Calculated properties

With RPBE, we obtain for ordered LiTa0.5Nb0.5O3 (R3, no. 146) (+2.25% biaxial strain in the (10-10) plane) (remark: doubtful) a hole conductivity effective mass (directional harmonic mean) of 2.034 mₑ. Calculations on KCdLuH6 (P3m1, no. 156) with optB86b-vdW yield a hole conductivity effective mass (directional harmonic mean) of 0.346 mₑ.